Calculated properties

DFT (r2SCAN) run on Pd4AuSn [C2/m], +0.75% uniaxial strain along [001] finished: longest Au–X distance (X = first-shell neighbor) = 2.928 Å, mean ε_trans = -0.283 %
DFT (r2SCAN) run on η-Sn4Au [Ccce, orthorhombic], under uniaxial strain of -3% in the [100] direction finished: longest Au–X distance (X = first-shell neighbor) = 2.906 Å, mean ε_trans = 0.972 %